{"compound": "uncovered (111) face of rhodium", "system": "Br atom (bonded to Ti, and to Rh of the surface) of intact adsorbed TiBr4, coverage 1.01 per nm²", "method": "RPBE ΔSCF on r2SCAN+rVV10 geometries", "remark": "its lab check passed, but had no case like this; partly dissociated, with a bond stretched by over 18%", "Br 3d5/2 BE (vs. E_F, one-point calibration to experiment) [eV]": 68.87}
{"compound": "Zn/W co-doped tetragonal ZrO₂ (P42/nmc) with 3.12% Zn and 3.12% W on the cation sites", "system": "stress-free, one quasi-random Zr30ZnWO64 cell", "method": "r2SCAN+rVV10", "remark": "this method missed its lab check", "ΔE relative to the polar Pca2_1 phase [meV per formula unit]": 11.6}
{"compound": "Si-Si bond-breaking attack of OH⁻(aq) on the Si(SiH₃)₃-SiH₃ cluster model of silicon", "system": "3 further explicit waters, etchant at 1 mol/L, associative path", "method": "ωB97M-V/SMD//B3LYP-D4", "remark": "this method missed its lab check", "activation free energy at 25 °C (largest rise from the reactants or any earlier minimum) [kJ mol⁻¹]": 57.7, "log10 of the Eyring rate constant per bond (s⁻¹) at 25 °C and 1 M etchant": 2.7, "log k_2 (Eyring, per bond, k_2 in M⁻¹ s⁻¹, 25 °C, infinite dilution)": 2.7}
{"compound": "monoclinic ZrO2", "space_group": "P21/c", "system": "Sc on Zr's site next to interstitial H, charge +1, spin 1/2, about C1 symmetry, nucleus: O with 3 Zr at 2.06 to 2.15 Å, 2.74 Å from the atom with the most spin", "method": "r2SCAN on HSE06 geometries", "remark": "a lower, rearranged state exists; in a test radical the isotropic part was over 25% off the all-electron value", "isotropic ¹⁷O hyperfine constant A_iso [MHz]": -8.68, "¹⁷O anisotropic hfi parameter (A∥ − a)/2 [MHz]": -9.75}
{"compound": "Sn cluster with 4 atoms on Ag(111)", "system": "unreacted with the surface", "method": "r2SCAN+rVV10", "remark": "this method missed its lab check", "E_upright/heaped − E_flat [eV]": 0.67}
{"compound": "beta-Ga₂O₃", "space_group": "C2/m", "system": "W on the Ga site, octahedral Ga site, charge +2, 1 unpaired electron, no free-carrier scattering, averaged over directions", "method": "r2SCAN + T-matrix and Boltzmann transport", "remark": "this method missed its lab check on dopants that give free carriers; the defect's scattering is probably a little low; leaves out scattering by the defect's spin or reorientation", "lattice thermal conductivity (LTC) with 1 × 10^17 defects/cm^3 at T = 300 K [W/mK]": 18.7, "phonon thermal conductivity at 300 K and a defect density of 1 × 10¹⁸ cm⁻³ [W/mK]": 18.7, "κ_L at 300 K with 1 × 10¹⁹ defects/cm³ [W/mK]": 18.0, "κ_ph (T = 300 K, N_def = 1 × 10²⁰ cm⁻³) [W/mK]": 14.4, "κ_L at 300 K with 1 × 10²¹ defects/cm³ [W/mK]": 7.65}
{"compound": "bare wurtzite ZnO(10-10)", "system": "ordered monolayer of the phosphonic acid C11H26NO3P (R-PO(OH)2 → RPO3H* + H*, R = 11-aminoundecyl, H* on a surface anion), 2.39 molecules per nm², 2 per cell", "method": "rev-vdW-DF2", "remark": "this kind of calculation missed its lab check; such changes were mostly too negative; protons moved, so the layer isn't quite the equation's product", "work function change upon coating (vacuum level shift, no band bending) [eV]": -0.10}
{"compound": "amorphous oxide with a metal composition of In:Ga:Zn = 1:2:1", "system": "In atom (bonded to 6 O; 2.70 Å from the defect) at interstitial H (charge +1; as a hydroxyl; nearest metals Ga at 2.3 Å, Ga at 2.6 Å, In at 2.7 Å, Ga at 2.8 Å and In at 3.0 Å)", "method": "DFT-r2SCAN", "remark": "such values missed their lab check, which had only other elements; a learned potential made the glass", "nuclear quadrupole interaction constant C_Q(¹¹⁵In) [MHz]": 218, "EFG asymmetry parameter η": 0.47}
{"compound": "amorphous oxide with a metal composition of In:Ga:Zn = 1:4:1", "system": "O atom (bonded to 3 Ga; 1.99 Å from the defect) at an O vacancy holding one H (charge -1; as H on metal; the missing O was bonded to 1 In and 3 Ga; nearest metals Ga at 1.8 Å, Ga at 2.0 Å, In at 2.5 Å, Ga at 2.5 Å and Ga at 3.1 Å)", "method": "DFT-r2SCAN", "remark": "not checked against measurements; a learned potential made the glass; metals trap two of the electrons, and in HSE06 such forms are almost never as stable as charge +1; without the cell's charged background, about 0.2 eV higher per unit of positive charge; with the core hole its sign may differ", "O 1s binding energy shift in the initial-state approximation, relative to the O mean in the pristine film [eV]": -0.42, "change in the atom's initial-state O 1s binding energy on introducing the defect [eV]": 0.08}
{"compound": "Nb substituting for Ta in amorphous TaB₂", "system": "mean over sites", "method": "RPBE on r2SCAN geometries", "remark": "not checked against measurements; a learned potential made the glass", "substitution energy with bulk Nb and bulk Ta as reference states [eV]": -0.14}
{"compound": "wurtzite GaN", "space_group": "P63mc", "system": "Ru on Ga's site, charge 0, spin 1/2, about Cs symmetry, nucleus: Ga with 4 N at 1.94 to 1.95 Å, 3.17 Å from the atom with the most spin, mean of 2 alike", "method": "DFT-HSE06", "remark": "the isotropic part lacks core polarization", "principal value of A(⁶⁹Ga) closest to zero [MHz]": -11.0, "middle principal value of A(⁶⁹Ga) by magnitude [MHz]": -13.7, "⁶⁹Ga A-tensor eigenvalue of largest magnitude [MHz]": -15.8}
{"compound": "AlN(0001) covered by 3/4 ML NH₂ + 1/4 ML NH₃ at Al atop sites", "system": "band of the Al-N stretch of NH3 bonded to Al (mixed with the motion of the slab's own bonds; wag of NH2 bonded to Al; 5 modes per cell), 1.0 nm² cell", "method": "rev-vdW-DF2", "remark": "the slab has an unscreened polarization field", "ω_harm (intensity-weighted mean) [cm⁻¹]": 573}
{"compound": "uncovered (110) face of tungsten", "system": "band of the skeletal bend at C bonded to O, Ru and two W (mixed with the symmetric Ru-C stretch of CH2 bonded to C and Ru; 2 modes per cell) at the reacting site after the step Ru(dmbd)(CO)3 → Ru(dmbd)(CO)2* + CO* (dmbd = 2,3-dimethylbutadiene), 1.1 nm² cell", "method": "rev-vdW-DF2", "remark": "such values missed their lab check in r2SCAN+rVV10; the product may have lower forms", "ω_harm (intensity-weighted mean) [cm⁻¹]": 364}
{"compound": "InAlP₂", "space_group": "P-4m2", "system": "Nb on the In site", "method": "DD-RSH-CAM", "remark": "less sure for a partly filled d or f shell; a charge may not be stable", "transition level ε(2+/1+) measured from the VBM [eV]": 0.16, "transition level ε(2+/1+) measured down from the CBM [eV]": 2.22}
{"compound": "3.9 HBr nm⁻² on initially bare Si(111) with the (2×2) adatom–rest-atom reconstruction", "system": "1.53 nm² cell", "method": "r2SCAN+rVV10", "remark": "a rebuilt layer, which a real surface needn't reach", "mean net atomic charge (Bader) of added H with 1 Si neighbors [e]": -0.65, "d(H-Si), mean for added H bonded to 1 Si [Å]": 1.488}
{"compound": "gaseous Co(acac)2", "system": "name: bis(acetylacetonato)cobalt", "method": "G0W0@ωB97X-D3(BJ)//ωB97X-D3(BJ)", "remark": "not checked against measurements", "binding energy of occupied level 19, counted from the highest, with levels of like energy grouped [eV]": 13.2, "binding energy of occupied level 20, counted from the highest, with levels of like energy grouped [eV]": 13.6, "binding energy of occupied level 21, counted from the highest, with levels of like energy grouped [eV]": 13.7, "binding energy of occupied level 22, counted from the highest, with levels of like energy grouped [eV]": 13.8, "binding energy of occupied level 23, counted from the highest, with levels of like energy grouped [eV]": 14.1, "binding energy of occupied level 24, counted from the highest, with levels of like energy grouped [eV]": 14.1}
{"compound": "ferroelectric LiNbO₃", "space_group": "R3c", "system": "vanadium on the Li site", "method": "DD-RSH-CAM", "remark": "this method missed its lab check on levels", "emission linewidth at 300 K for electron capture by the +3 charge state [eV]": 0.82}
{"compound": "Sc in place of one Si atom in the top plane of the Mo/Si-terminated tetragonal MoSi2(110) surface", "method": "rev-vdW-DF2", "remark": "this method missed its lab check on pure metals", "substitutional formation energy E_form (Sc supplied by solid scandium, Si removed to solid silicon) [eV]": -0.46, "energy change on moving the impurity to this site from an equivalent site 4.5 Å below the surface [eV]": -1.52}
{"compound": "RC for the gas-phase protolysis MoOF₄ + (CH₃)₂NNH₂ → MoO(CH₃N(CH₃)NH)F₃ + HF", "system": "singlet", "method": "ωB97X-D3(BJ)", "interatomic distance R(Mo-F) for the bond cleaved during the reaction [Å]": 1.86, "MBO(Mo–F) for the bond broken during the reaction": 0.84, "interatomic distance R(H-N) for the bond cleaved during the reaction [Å]": 1.01, "MBO(H–N) for the bond broken during the reaction": 0.98, "Mo–N distance (bond formed in the reaction) [Å]": 2.49, "molybdenum-nitrogen bond order from Mayer analysis for the bond that the reaction forms": 0.31}
{"compound": "SiC", "space_group": "F-43m", "system": "In_Si substitutional defect in the Si core of a pure-edge Lomer dislocation, Burgers vector 1/2⟨110⟩, line along ⟨110⟩, glide plane (001), core structure: 5/7 ring, one defect per 12.3 Å of line", "method": "HSE06 on r2SCAN geometries", "remark": "the same calculation in r2SCAN missed its lab check in Si; the crystal between the cell's cores is strongly sheared", "E_b to the dislocation (E_b > 0 attractive), E_F − E_VBM = 0.34 eV [eV]": 2.03, "E_b to the dislocation (E_b > 0 attractive), E_F − E_VBM = 2.18 eV [eV]": 1.74}
{"compound": "baddeleyite-type HfO₂", "system": "W–vacancy defect pair (W_Hf–V_Hf), charge -1, spin 1/2, about C1 symmetry, nucleus: Hf with 7 O at 2.04 to 2.24 Å, 2.22 Å from the atom with the most spin", "method": "DD-PBE0 on HSE06 geometries", "remark": "this charge is never the stable one; the isotropic part lacks core polarization", "Hf-177 isotropic HFCC [MHz]": -17.2, "dipolar ¹⁷⁷Hf hyperfine coupling constant T (A∥ = a_iso + 2T) [MHz]": -0.61}
{"compound": "OH-terminated α-cristobalite SiO₂(101) with 4.9 single Si-OH groups per nm²", "system": "gain peak (mostly the O-H stretch of weakly hydrogen-bonded OH bonded to Si; the highest in wavenumber of 3 such) in the infrared difference spectrum (after less before, reacting groups only, field normal to the surface, 20 cm-1 line width) of the step Zr-O-H* + HfCl4 → Zr-O-HfCl3* + HCl (earlier: ZrCl4 binds at O-H and loses Cl as HCl, then H2O replaces the grafted group's Cl with OH, releasing HCl (three times)), 1.6 nm² cell", "method": "r2SCAN+rVV10", "remark": "such values missed their lab check in r2SCAN+rVV10; the product may have lower forms", "wave number (harmonic) [cm⁻¹]": 3778}
{"compound": "solid Os(C8H10O)(acac)2 (C8H10O has SMILES C1=CC2CC=CC(C1)O2)", "system": "molecular crystal, space group P-1, 2 formula units per primitive cell, hypothetical packing copied from the Ru analogue", "method": "r2SCAN+rVV10//rev-vdW-DF2", "remark": "the same calculation in rev-vdW-DF2 missed its lab check on differences between like compounds", "E_sub (no ZPE or thermal corrections) [kJ mol⁻¹]": 155.2, "solid-to-gas enthalpy change at 298 K [kJ mol⁻¹]": 148.9}
{"compound": "interstitially incorporated O₂ molecule in amorphous gallium-zinc oxide (Ga:Zn molar ratio of 2:1)", "method": "DFT-r2SCAN", "remark": "a learned potential made the glass; not checked against measurements, and a related check on crystals missed", "site-to-site standard deviation of the effective correlation energy U at void-adjacent sites [eV]": 0.37}
{"compound": "rutile TiO₂", "system": "Mo on the Ti site, charge -1, spin 3/2, about D2h symmetry, nucleus: O with 2 Ti at 1.90 to 1.92 Å and 1 Mo at 2.06 Å, 2.06 Å from the atom with the most spin, mean of 4 alike", "method": "DFT-HSE06", "¹⁷O HFC principal value A_ii (lowest in magnitude) [MHz]": 0.67, "intermediate-magnitude principal value of the ¹⁷O hyperfine tensor [MHz]": 1.80, "¹⁷O A-tensor eigenvalue of largest magnitude [MHz]": 4.97, "core correction A_1c to the ¹⁷O Fermi-contact hyperfine coupling [MHz]": 0.35}
{"compound": "reaction Hf(MeCp)2* → Hf(cyclo[C(CH2)CHCHCHCH])(MeCp)* + H* on Si-terminated HfSi(210) (axes b < c < a)", "method": "RPBE//rev-vdW-DF2", "remark": "the barrier may be too low, as DFT didn't follow the whole path", "activation barrier relative to the adsorbed reactant [eV]": 0.65}
{"compound": "an adatom of H on free-standing monolayer WSi2N4", "method": "DFT-HSE06", "remark": "not checked against measurements", "formation enthalpy of the neutral defect with respect to H₂(g) [eV]": 1.82}
{"compound": "amorphous oxide with a metal composition of In:Ga:Zn = 4:1:1", "system": "O atom (bonded to 4 In; to 3 In without the defect; 3.70 Å from the defect) at an O vacancy (charge +2; the missing O was bonded to 2 In and 1 Zn; nearest metals Zn at 1.9 Å, In at 1.9 Å, In at 2.3 Å, In at 3.1 Å and In at 3.2 Å)", "method": "DFT-r2SCAN", "remark": "not checked against measurements; a learned potential made the glass; without the cell's charged background, about 0.2 eV higher per unit of positive charge; with the core hole its sign may differ", "O 1s binding energy shift in the initial-state approximation, relative to the O mean in the pristine film [eV]": -0.18, "change in the atom's initial-state O 1s binding energy on introducing the defect [eV]": -0.06}
{"compound": "Ge", "system": "In–F defect pair (In_Ge–Fᵢ), at the measured lattice, charge 0, C1 but nearly Cs symmetry, atom: the defect's F, with 1 Ge and 1 In as neighbours", "method": "DFT-r2SCAN", "remark": "the cell may be too small", "Ge-F-In angle [deg]": 132}
{"compound": "monolayer SnS2 on a polar monolayer of CuGaP2Se6", "system": "√3×√3 on 1×1 cells, rotated by 30°, the polar layer strained to fit, the polar layer's dipole away from SnS2, which lies on its side without the Cu", "method": "rev-vdW-DF2", "remark": "not checked against measurements", "valence-band maximum (VBM) vs. vacuum above the slab [eV]": -6.077, "CBM vs. vacuum (top surface) [eV]": -5.416}
{"compound": "β-Si₃N₄", "space_group": "P6₃/m", "system": "B–O defect pair (B_Si–O_N), on the N site with 3 Si neighbours at a mean 1.74 Å, net spin 1 μB at charge -1 and 0 μB at charge -2, in a metastable form at charge -2", "method": "DFT-r2SCAN", "remark": "one charge is never the lowest (negative U); the pair isn't bound at some charges; such barriers missed their lab check, and real ones can be far lower", "classical thermal barrier for electron capture from the 1D configuration-coordinate model, starting charge state -1 [eV]": 0.25, "Marcus barrier for electron capture in charge state -1 [eV]": 0.24, "Marcus hole-capture barrier, q = -2 [eV]": 1.60}
{"compound": "initially bare Ru(0001), then modified (added Cl: 5.3 per nm²)", "system": "recoil ejection of RuCl from the surface, kick along the outward normal to the group fragment of 1 Ru and 1 Cl as a whole with ligands that it shared with its neighbours, which has 9 Ru-Ru and 2 Cl-Ru bonds to the surface and whose Ru lies 1.96 Å below the highest atom, 0.76 nm² cell at 0 K, one trajectory after a recoil of 9.321 eV", "method": "r2SCAN molecular dynamics", "force pulling the fragment of 1 Ru and 1 Cl back (at 153.76 fs) [eV/Å]": 1.20, "force pulling the fragment of 1 Ru and 1 Cl back (at 198.42 fs) [eV/Å]": 0.70, "force pulling the fragment of 1 Ru and 1 Cl back (at 256.47 fs) [eV/Å]": 0.30}